Crystal & Space group & System & Method & Average DOS within approximately ±0.4 eV of the Fermi level [states/eV per atom] \\
\hline
Mg14 Sb1 Si1 & #187 & - & DFT-r2SCAN & 0.340 \\
Hf1 Po1 & #194 & (11-20)-oriented surface, 7.4 Å slab & WC & 0.584 \\